Computed values

We ran r2SCAN+rVV10 on Ge-doped polar orthorhombic Hf0.5Zr0.5O2 (Pca2₁) with Ge on 6.25% of cation sites (on a (001) polar-phase template at +1% epitaxial strain, in its own energetically favored orientation, one Hf15Zr15Ge2O64 quasirandom configuration) and found that its effective coordination number of Ge is 5.6, its mean bond length of Ge is 1.921 Å, its effective coordination number of Hf is 6.4, its mean bond length of Hf is 2.119 Å, its effective coordination number of Zr is 6.5 and its mean bond length of Zr is 2.139 Å.

When polar orthorhombic (Pca2_1) Hf0.5Zr0.5O2, Ge on 3.12% of cation sites, uncompensated O vacancies on 1.56% of O sites (fully relaxed Zr16Hf15GeO63 supercell, one special quasi-random structure) is calculated with r2SCAN+rVV10, the effective coordination number of Ge is 3.5, the mean bond length of Ge is 2.024 Å, the effective coordination number of Hf is 6.7, the mean bond length of Hf is 2.128 Å, the effective coordination number of Zr is 6.7 and the mean bond length of Zr is 2.143 Å.

We ran r2SCAN+rVV10 on Ge-doped polar orthorhombic Hf0.5Zr0.5O2 (Pca2₁) with Ge on 18.8% of cation sites (fully relaxed Hf13Zr13Ge6O64 supercell, one special quasi-random structure) (remark: the polar phase is strongly distorted) and found that its effective coordination number of Ge is 5.2, its mean bond length of Ge is 1.889 Å, its effective coordination number of Hf is 6.0, its mean bond length of Hf is 2.095 Å, its effective coordination number of Zr is 6.3 and its mean bond length of Zr is 2.124 Å.

We ran r2SCAN+rVV10 on antipolar Pbca Hf0.5Zr0.5O2 with a cation-site Ge fraction of 6.25% and an uncompensated O-site vacancy fraction of 1.56% (fully relaxed Hf15Zr15Ge2O63 supercell, one special quasi-random structure) and found that its effective coordination number of Ge is 4.5, its mean bond length of Ge is 1.974 Å, its effective coordination number of Hf is 6.7, its mean bond length of Hf is 2.129 Å, its effective coordination number of Zr is 6.7 and its mean bond length of Zr is 2.143 Å.

We ran r2SCAN+rVV10 on a rutile-based superlattice of TiO2 and GeO2 layered parallel to the (110) plane (1 and 3 cation planes in turn, stress-free, space group Pmmm) (remark: not checked against measurements) and found that its effective coordination number of Ge is 6, its largest displacement of Ge from its ideal site is 0.05 Å and its largest displacement of O from its ideal site is 0.06 Å.

We ran r2SCAN+rVV10 on Ge-doped polar orthorhombic ZrO2 (Pca2₁) with Ge on 6.25% of cation sites (on a (001) polar-phase template at +2% epitaxial strain, in its own energetically favored orientation, one Zr30Ge2O64 quasirandom configuration) and found that its effective coordination number of Ge is 5.5, its mean bond length of Ge is 1.916 Å, its effective coordination number of Zr is 6.3, its mean bond length of Zr is 2.136 Å, its effective coordination number of O is 3.1 and its mean bond length of O is 2.117 Å.

When polar orthorhombic (Pca21) ZrO2 with Ge on 9.38% of the cation sites (stress-free, one quasi-random Zr29Ge3O64 cell) is calculated with r2SCAN+rVV10 (remark: the polar phase is strongly distorted), the effective coordination number of Ge is 5.3, the mean bond length of Ge is 1.897 Å, the effective coordination number of Zr is 6.3, the mean bond length of Zr is 2.129 Å, the effective coordination number of O is 3.1 and the mean bond length of O is 2.098 Å.

We ran r2SCAN+rVV10 on P21/c Hf0.5Zr0.5O2 co-doped with 12.5% La and 6.25% Ge on the cation sublattice, charge-compensated by vacancies on 3.12% of O sites (fully relaxed Hf13Zr13La4Ge2O62 supercell, one special quasi-random structure) and found that its effective coordination number of Ge is 5.3, its mean bond length of Ge is 1.903 Å, its effective coordination number of O is 3.1 and its mean bond length of O is 2.117 Å.

When Pbcn-phase Hf0.5Zr0.5O2 with Ge substituting 3.12% of the cations (fully relaxed Zr16Hf15GeO64 supercell, one special quasi-random structure) is calculated with r2SCAN+rVV10, the effective coordination number of Ge is 5.9, the mean bond length of Ge is 1.927 Å, the effective coordination number of Hf is 5.8, the mean bond length of Hf is 2.080 Å, the effective coordination number of Zr is 5.8 and the mean bond length of Zr is 2.095 Å.

We ran r2SCAN+rVV10 on layer-doped t-ZrO2 (P42/nmc, Ge cation fraction 12.5%, adjacent cation planes parallel to the polar phase's bc plane filled in succession) (Zr28Ge4O64 supercell, cell shape and volume relaxed to zero stress) (remark: the tetragonal cell is distorted, and is tetragonal only on average) and found that its effective coordination number of Ge is 4.7, its mean bond length of Ge is 1.849 Å, its effective coordination number of Zr is 6.6, its mean bond length of Zr is 2.145 Å, its effective coordination number of O is 3.0 and its mean bond length of O is 2.085 Å.